We ran rev-vdW-DF2 on ScCp2Cl adsorbed on Sc/Si-terminated ScSi(010) (axes c < a < b) and found that its shortest bond from adsorbate Sc to surface Si is 2.89 Å, its shortest bond from adsorbate Sc to surface Sc is 3.45 Å, its shortest bond from adsorbate C to surface Sc is 2.54 Å, its shortest bond from adsorbate H to surface Sc is 2.12 Å, its shortest bond from adsorbate Cl to surface Sc is 2.48 Å and its longest Sc-C bond length within the adsorbate is 2.61 Å.